DFT results

With LAK on r2SCAN geometries, we obtain for a Ga atom (neighbours O at 1.83, 1.86, 1.87 and 1.87 Å; nearest metal Ga at 2.78 Å; 4.01 Å from the defect) at an O vacancy (charge +1; the missing O was bonded to 3 Ga; nearest metals Ga at 1.7 Å, Ga at 2.0 Å, Ga at 2.3 Å, Ga at 3.1 Å and Ga at 3.6 Å) in amorphous Ga2O3 (remark: not checked against measurements; a learned potential made the glass; the isotropic part lacks core polarization; this form is never the stable one in HSE06) an isotropic hyperfine parameter for ⁶⁹Ga of 90.0 MHz, a principal ⁶⁹Ga hyperfine coupling constant of smallest magnitude of 87.0 MHz, an intermediate-magnitude ⁶⁹Ga A-tensor principal component of 88.0 MHz and a largest-magnitude principal value of the ⁶⁹Ga hyperfine tensor of 96.0 MHz.

Calculations on a Ga atom (neighbours O at 1.90, 1.91 and 1.94 Å; H at 1.88 Å; nearest metal Zn at 2.77 Å; 1.88 Å from the defect) with the most spin in its sphere at an O vacancy holding one H (charge 0; as H on metal; the missing O was bonded to 3 Ga; nearest metals Ga at 1.8 Å, Ga at 1.9 Å, Ga at 2.8 Å, Ga at 2.9 Å and Zn at 3.4 Å) in non-crystalline Ga-Zn oxide of metal composition Ga:Zn = 5:1 with r2SCAN (remark: not checked against measurements; a learned potential made the glass; the structure isn't a minimum in HSE06; this method's Ga and In couplings were 30 to 70% too small in two measured radicals; the isotropic part lacks core polarization; this form is never the stable one in HSE06) yield an isotropic hyperfine parameter for ⁶⁹Ga of 1846 MHz, a principal ⁶⁹Ga hyperfine coupling constant of smallest magnitude of 1791 MHz, an intermediate-magnitude ⁶⁹Ga A-tensor principal component of 1796 MHz and a largest-magnitude principal value of the ⁶⁹Ga hyperfine tensor of 1952 MHz.

With LAK on r2SCAN geometries, we obtain for a Ga atom (neighbours O at 1.83, 1.83 and 1.88 Å; nearest metal Ga at 2.64 Å; 4.57 Å from the defect) with the most spin in its sphere at an O vacancy holding one H (charge 0; as H on metal; the missing O was bonded to 1 In and 2 Ga; nearest metals Ga at 1.6 Å, In at 2.1 Å, Ga at 2.4 Å, In at 3.5 Å and Zn at 3.5 Å) in low-density non-crystalline InGaZnO$_{4}$ (mass density 5.53 g/cm³) (remark: not checked against measurements; a learned potential made the glass; the isotropic part lacks core polarization; this form is never the stable one in HSE06) an isotropic hyperfine parameter for ⁶⁹Ga of 1374 MHz, a principal ⁶⁹Ga hyperfine coupling constant of smallest magnitude of 1307 MHz, an intermediate-magnitude ⁶⁹Ga A-tensor principal component of 1310 MHz and a largest-magnitude principal value of the ⁶⁹Ga hyperfine tensor of 1505 MHz.

With HSE06 on r2SCAN geometries, we obtain for a Ga atom (neighbours O at 1.85, 1.89, 2.06 and 2.08 Å; H at 1.69 Å; nearest metal Zn at 2.88 Å; 1.69 Å from the defect) at an O vacancy holding one H (charge 0; as H on metal; the missing O was bonded to 2 In, 1 Ga and 1 Zn; nearest metals In at 1.7 Å, Zn at 1.9 Å, Ga at 2.5 Å, In at 2.7 Å and Zn at 3.9 Å) in amorphous In-Ga-Zn-O (In:Ga:Zn = 1:2:1) (remark: not checked against measurements; a learned potential made the glass; this method's Ga and In couplings were 30 to 70% too small in two measured radicals; the isotropic part lacks core polarization; this form is never the stable one in HSE06) an isotropic hyperfine parameter for ⁶⁹Ga of 511 MHz, a principal ⁶⁹Ga hyperfine coupling constant of smallest magnitude of 489 MHz, an intermediate-magnitude ⁶⁹Ga A-tensor principal component of 491 MHz and a largest-magnitude principal value of the ⁶⁹Ga hyperfine tensor of 555 MHz.